At the r²SCAN level, CaMg5P4 in P-3m1 (+0.8% biaxial strain in the (0001) plane) shows a volume of 21 Å³/atom. According to GAM, In4PAsSb2 in R3m (at 1.5 GPa) has a volume of 32 Å³/atom.